Computed values

## monoclinic Sb4Te4SeS in #10
rVV10 results
formation energy: -0.20 eV per atom

## CaLaSi2 in Pmc21
PBEsol results
formation energy: -0.67 eV per atom

## ZrPtPdAu in Pmmm
r2SCAN results
formation energy: -0.66 eV per atom

## NiGaP in F-43m
PBEsol results
formation energy: -0.36 eV per atom